DFT results

Calculations on a sheet of SnSb₂Te₄ (biaxial in-plane strain ε = +1.2%) with GGA-PBEsol yield an E_vac − E_VBM of 5.09 eV.

With GGA-PBEsol, we obtain for a sheet of W₂MoS₃Se₃ (remark: doubtful) an E_vac − E_VBM of 5.35 eV.

Calculations on a sheet of InSe with GGA-PBE yield an E_vac − E_VBM of 5.43 eV.

With HSE06@PBE, we obtain for a sheet of As4P3Br3 (-1.2% uniaxial strain along a shortest lattice vector) (remark: doubtful) an E_vac − E_VBM of 5.77 eV.

Calculations on a sheet of SnPtS₄ with HSE yield an E_vac − E_VBM of 6.75 eV.

Calculations on a sheet of MoSe₂ with r²SCAN yield an E_vac − E_VBM of 5.58 eV.

With GGA-PBE, we obtain for a sheet of GeSnS2Se2 an E_vac − E_VBM of 5.88 eV.

Calculations on a sheet of ZrPtSe2Te2 (+3% biaxial strain in its plane) with WC (remark: doubtful) yield an E_vac − E_VBM of 5.06 eV.

With HSE06@PBE, we obtain for a sheet of Mg₂PbBr₆ an E_vac − E_VBM of 7.30 eV.

Calculations on a sheet of GeBiSbS₄ with HSE yield an E_vac − E_VBM of 6.28 eV.

Calculations on a sheet of BiSbSe₃ with GGA-PBE yield an E_vac − E_VBM of 5.64 eV.

With TPSS, we obtain for a sheet of CPH₆F (remark: doubtful) an E_vac − E_VBM of 6.69 eV.

Calculations on a sheet of SnGeSe2 with HSEsol yield an E_vac − E_VBM of 5.15 eV.

With HSE, we obtain for a sheet of Sc₂In₂SeS₃Te₂ (remark: doubtful) an E_vac − E_VBM of 5.99 eV.

With GGA-PBE, we obtain for a sheet of CrOI (remark: not the ground state) an E_vac − E_VBM of 4.77 eV.

With PBE+U, we obtain for a sheet of CrOCl an E_vac − E_VBM of 6.70 eV.